First-principles data

crystal  symmetry  system  method  remark  surface energy σ [J/m2]
orthorhombic CrVO4(110) slab  -  d_slab = 9.3 Å  PET-OMat-S (machine-learned potential)  -  1.64
Cs2ZrI6(111) slab  Fm-3m, #225  d_slab = 13.3 Å  WC  doubtful: it includes the strain energy of another functional's geometry  0.04
TiRe(010) slab  Cmmm, #65  d_slab = 18.2 Å  GGA-PBE  -  2.55
CuAl3(111) slab  Pm-3m, #221  d_slab = 9.0 Å  SevenNet-0 (machine-learned potential)  -  0.46
Pb3SSeTe(11-20) slab  P3m1, #156  d_slab = 4.3 Å  r²SCAN  doubtful: it includes the strain energy of another functional's geometry  0.20
Ge6SiC(11-20) slab  P3m1, #156  d_slab = 5.8 Å  GGA-PBE  -  0.65
PdNiGeSi(100) slab  Pmn2_1, #31  d_slab = 10.0 Å  r²SCAN  doubtful: it includes the strain energy of another functional's geometry  1.38
cinnabar-type HgSe(10-10) slab  P3_121, #152  d_slab = 6.1 Å  DFT-LDA  doubtful: it includes the strain energy of another functional's geometry  0.42
cubic YSn3(111) slab  -  d_slab = 5.4 Å  GGA-PBE  doubtful: it includes the strain energy of another functional's geometry  0.47
MnSb(11-20) slab  P6_3/mmc, #194  d_slab = 6.0 Å  GGA-PBEsol  -  1.23
perovskite CaRuO3(100) slab  -  d_slab = 5.5 Å  GGA-PBEsol  doubtful  1.29
PtPb4(100) slab  P4/nbm, #125  d_slab = 6.7 Å  PET-OMat-S (machine-learned potential)  -  0.22
NbMo2  Fmmm  (100) surface, 6.3 Å film  RPBE  doubtful: it includes the strain energy of another functional's geometry  3.15
Ru2GaP  P21  (001) surface, 9.7 Å film  GGA-PBEsol  doubtful: it includes the strain energy of another functional's geometry  1.97
Ba4HgCdSn2  R-3m  (10-10) surface, 8.7 Å film  PET-MAD-S 1.6 (machine-learned potential)  -  0.56
ordered PbZr0.5Ti0.5O3(010) slab  Amm2, #38  d_slab = 8.0 Å  GGA-PBE  -  0.60